formula & system & method & remark & result \\
\hline
MgGeP$_{2}$ (110)/CsICl$_{2}$ (11$\bar{2}$0) & - & r2SCAN+rVV10 & - & work of separation 0.26 J/m2; shortest film–substrate distance 2.54 Å; interface dipole potential 0.92 eV \\
largely disordered Cd on amorphous HfO2 with 2 O/nm² between them & - & r²SCAN & a learned potential made the glass & work function Φ of the detached electrode 4.966 eV; unrelaxed W$_{sep}$ 2.343 J/m2 \\
AgInTe$_{2}$ (001)/ZnSnSb$_{2}$ (100), coincidence cell 2 & - & r2SCAN+rVV10 & - & shortest cross-interface distance d$_{min}$ 2.68 Å \\
PdSe$_{2}$ (001)/LaN (100) & - & r2SCAN+rVV10 & - & work of separation 0.74 J/m2; shortest film–substrate distance 3.13 Å; interface dipole potential 1.80 eV \\
ZrGeTe$_{4}$ (010)/InSb (110) & - & r2SCAN+rVV10 & - & work of separation 0.19 J/m2; shortest film–substrate distance 3.06 Å; interface dipole potential 0.28 eV \\
Pt3In on amorphous ZrO2 & - & r2SCAN with HSE06 band edges & a learned potential made the glass; doubtful & hole injection barrier 3.145 eV \\
crystalline W on ZrO$_{2}$, interfacial oxygen 4.5 nm⁻² & - & r2SCAN with HSE06 band edges & a learned potential made the glass; doubtful & hole injection barrier 3.574 eV \\
NbNi$_{3}$/CdZnTe$_{2}$ (001) contact & - & r2SCAN with HSE06 band edges & this method failed its lab check & electron injection barrier 0.86 eV; hole injection barrier 0.62 eV \\
Ir$_{2}$Si/Si (001) contact, with Sr segregated at the interface & - & r2SCAN with HSE06 band edges & this method failed its lab check & electron injection barrier 0.51 eV; hole injection barrier 0.61 eV \\
(110)-oriented MoSi$_{2}$ contact on (111)-oriented silicon, with tellurium substituted for silicon at the interface & 1.95×10¹⁴/cm² & HSE06 & the contact is strongly strained; a lone dopant may differ; an idealized interface; the same calculation in r2SCAN failed its lab check & segregation energy from bulk Si -1.70 eV; energy to transfer the dopant from the MoSi$_{2}$ interior to the interface -3.45 eV \\
Hg$_{0.625}$Cd$_{0.375}$S$_{0.9375}$Se$_{0.0625}$–Hg$_{0.5}$Cd$_{0.5}$S heterointerface on InP(001) & - & HSE06 + SOC & - & electron barrier from the first layer into the second layer 0.156 eV; hole barrier from the first layer into the second layer 0.112 eV; calculated bandgap of the first layer 0.893 eV; calculated bandgap of the second layer 1.161 eV \\
SnF$_{4}$ (001)/SrCuAs (10$\bar{1}$0) & - & r2SCAN+rVV10 & - & work of separation 1.37 J/m2; shortest film–substrate distance 2.23 Å; interface dipole potential 3.64 eV \\
AlGaN$_{2}$ (010) [wurtzite (10-10)]/CaPtO$_{3}$ (001) & - & r2SCAN+rVV10 & - & shortest film–substrate distance 1.89 Å \\
LaOBr (001)/Ni (110) & - & r2SCAN+rVV10 & this method missed its lab check & film electronic permittivity (out-of-plane) 4.27 \\
Sr$_{2}$NBr (0001) covered by Li$_{2}$S (111) & - & r2SCAN+rVV10 with HSE06 band edges & - & hole barrier from the film into the substrate 0.64 eV; electron barrier from the substrate into the film 2.09 eV \\
Gd$_{5}$Si$_{3}$/α-Ga$_{2}$O$_{3}$ (0001) contact & - & r²SCAN & - & interfacial energy γ -4.57 J/m2 \\